formula & space group & system & method & remark & result \\
\hline
TiGe2O6 & C2 & (001) surface, 5.8 Å film & DFT-PBEsol & - & mean distance to the nearest neighbour 1.744 Å; distance between the film's outermost nuclei 2.933 Å; shortest distance between two atoms 1.716 Å \\
zinc blende cadmium(II) selenide(110) surface & - & 11.0 Å slab & DFT-PBE & - & mean distance to the nearest neighbour 2.643 Å; distance between the film's outermost nuclei 9.127 Å; shortest distance between two atoms 2.614 Å \\
GaInO$_3$ & - & (100)-oriented film, thickness: approx. 13 Å, indexing: ordered cell, substitution: Gd for outermost In & DFT-PBEsol & - & mean distance to the nearest neighbour 1.903 Å; height between the outermost atoms 10.90 Å; distance from a replaced site to the nearest atom of the rest of the film 2.204 Å \\
MnLiAs(100) surface & P4/nmm, No. 129 & 5.7 Å slab & DFT-PBEsol & not the ground state & mean distance to the nearest neighbour 2.407 Å; distance between the film's outermost nuclei 4.322 Å; shortest distance between two atoms 2.300 Å \\
Ga$_5$InSe$_4$S$_2$ & Cm, No. 8 & isolated sheet, 1 monolayer & PBE+D3(BJ) & - & mean distance to the nearest neighbour 2.433 Å; height between the outermost atoms 5.079 Å; lattice constant a 3.764 Å; lattice constant b 19.53 Å \\
V2PAsS6 & Cm & sheet, 2 layers & PBE+D3(BJ) & - & mean distance to the nearest neighbour 2.228 Å; height between the outermost atoms 9.283 Å; mean spacing of the layers 6.097 Å \\
manganese(II) molybdate (MnMoO$_4$) & P2/c, No. 13 & (001) surface plane, 7.1 Å slab & DFT (LDA) & not the ground state & mean distance to the nearest neighbour 1.842 Å; distance between the film's outermost nuclei 6.241 Å; shortest distance between two atoms 1.797 Å \\
PtIrSi$_2$(010) surface & P2$_1$/m, No. 11 & 7.1 Å slab & DFT-PBEsol & - & mean distance to the nearest neighbour 2.342 Å; distance between the film's outermost nuclei 5.317 Å; shortest distance between two atoms 2.299 Å \\
InSc$_2$YN$_4$(100) surface & I-4m2, No. 119 & 4.6 Å slab & DFT-PBEsol & - & mean distance to the nearest neighbour 2.166 Å; distance between the film's outermost nuclei 2.685 Å; shortest distance between two atoms 2.084 Å \\
MoSiC2 & P3m1 & (11-20) surface, 7.7 Å film & DFT (r2SCAN) & - & mean distance to the nearest neighbour 1.888 Å; distance between the film's outermost nuclei 6.492 Å; shortest distance between two atoms 1.799 Å \\
Al$_2$NiRh(110) surface & P4/mmm, No. 123 & 8.3 Å slab & DFT (r2SCAN) & - & mean distance to the nearest neighbour 2.467 Å; distance between the film's outermost nuclei 6.357 Å; shortest distance between two atoms 2.392 Å \\
TaNbC2 & - & (10-10) film, about 8 Å thick, with Ge for the outermost C & DFT-PBEsol & - & mean distance to the nearest neighbour 2.262 Å; height between the outermost atoms 8.632 Å; distance from a replaced site to the nearest atom of the rest of the film 2.711 Å \\
orthorhombic palladium monogermanide(010) surface & - & 7.1 Å slab & DFT (r2SCAN) & - & mean distance to the nearest neighbour 2.460 Å; distance between the film's outermost nuclei 5.217 Å; shortest distance between two atoms 2.438 Å \\
Ru$_5$Si$_3$(100) surface & Pbam, No. 55 & 7.8 Å slab & DFT (LDA) & - & mean distance to the nearest neighbour 2.393 Å; distance between the film's outermost nuclei 6.739 Å; shortest distance between two atoms 2.325 Å \\
Nb$_2$NiS$_5$ & Cmcm, No. 63 & isolated sheet, 1 monolayer & PBE+D3(BJ) & - & mean distance to the nearest neighbour 2.337 Å; height between the outermost atoms 4.068 Å; lattice constant a 3.358 Å; lattice constant b 15.02 Å \\
Y2AlSi2 & Immm & (100) surface, 10.2 Å film & DFT-PBE & - & mean distance to the nearest neighbour 2.685 Å; distance between the film's outermost nuclei 8.242 Å; shortest distance between two atoms 2.416 Å \\
ordered Sc$_{0.5}$In$_{0.5}$N(010) surface & C2/m, No. 12 & 8.2 Å slab & DFT-PBE & - & mean distance to the nearest neighbour 2.192 Å; distance between the film's outermost nuclei 6.597 Å; shortest distance between two atoms 2.045 Å \\
TaWO$_4$(100) surface & P-42$_1$m, No. 113 & 9.9 Å slab & DFT-PBE & - & mean distance to the nearest neighbour 1.964 Å; distance between the film's outermost nuclei 10.13 Å; shortest distance between two atoms 1.885 Å \\
ZnAgLaAs$_2$(11-20) surface & P3m1, No. 156 & 4.3 Å slab & DFT-PBEsol & - & mean distance to the nearest neighbour 2.597 Å; distance between the film's outermost nuclei 2.546 Å; shortest distance between two atoms 2.452 Å \\
ThSiO4 & I41/amd & (100) surface, 10.7 Å film & DFT (r2SCAN) & - & mean distance to the nearest neighbour 1.746 Å; distance between the film's outermost nuclei 9.492 Å; shortest distance between two atoms 1.607 Å \\
GaInAsSb(11-20) surface & P3m1, No. 156 & 6.6 Å slab & DFT-PBE & - & mean distance to the nearest neighbour 2.600 Å; distance between the film's outermost nuclei 5.187 Å; shortest distance between two atoms 2.489 Å \\
Cu2O & Pn-3m & (111) surface, 9.7 Å film & DFT-PBEsol & - & mean distance to the nearest neighbour 1.829 Å; distance between the film's outermost nuclei 8.670 Å; shortest distance between two atoms 1.806 Å \\
C40 niobium disilicide(0001) surface & - & 4.4 Å slab & DFT-PBEsol & - & mean distance to the nearest neighbour 2.564 Å; distance between the film's outermost nuclei 2.302 Å; shortest distance between two atoms 2.564 Å \\
Mg5ZnO6 & Cmmm & (010) surface, 6.3 Å film & DFT-PBEsol & - & mean distance to the nearest neighbour 2.096 Å; distance between the film's outermost nuclei 4.361 Å; shortest distance between two atoms 2.080 Å \\
ordered AlP$_{0.5}$As$_{0.5}$(11-20) surface & P3m1, No. 156 & 7.8 Å slab & DFT (LDA) & - & mean distance to the nearest neighbour 2.345 Å; distance between the film's outermost nuclei 6.472 Å; shortest distance between two atoms 2.296 Å \\
Mo$_5$W(100) surface & P2/m, No. 10 & 8.2 Å slab & DFT-PBEsol & - & mean distance to the nearest neighbour 2.564 Å; distance between the film's outermost nuclei 6.729 Å; shortest distance between two atoms 2.451 Å \\
RuMnP$_2$(010) surface & Pmc2$_1$, No. 26 & 18.3 Å slab & DFT-PBE & - & mean distance to the nearest neighbour 2.260 Å; distance between the film's outermost nuclei 17.27 Å; shortest distance between two atoms 2.236 Å \\
aluminium arsenide (AlAs) & - & (110)-oriented film, ca. 8 Å thick, outermost arsenic exchanged for phosphorus & DFT-PBEsol & - & mean distance to the nearest neighbour 2.375 Å; height between the outermost atoms 6.216 Å; distance from a replaced site to the nearest atom of the rest of the film 2.354 Å \\
ilmenite potassium metaantimonate(10-11) surface & - & 9.1 Å slab & DFT (r2SCAN) & - & mean distance to the nearest neighbour 2.082 Å; distance between the film's outermost nuclei 9.904 Å; shortest distance between two atoms 1.860 Å \\
MoHfCN(11-20) surface & P3m1, No. 156 & 8.9 Å slab & DFT-PBEsol & - & mean distance to the nearest neighbour 2.104 Å; distance between the film's outermost nuclei 7.597 Å; shortest distance between two atoms 1.983 Å \\
PbAu$_2$Ca$_2$(100) surface & P4/mbm, No. 127 & 7.8 Å slab & DFT (LDA) & - & mean distance to the nearest neighbour 2.902 Å; distance between the film's outermost nuclei 6.201 Å; shortest distance between two atoms 2.825 Å \\
HgCd$_2$STe$_2$(010) surface & Imm2, No. 44 & 6.7 Å slab & DFT (r2SCAN) & - & mean distance to the nearest neighbour 2.664 Å; distance between the film's outermost nuclei 5.070 Å; shortest distance between two atoms 2.529 Å \\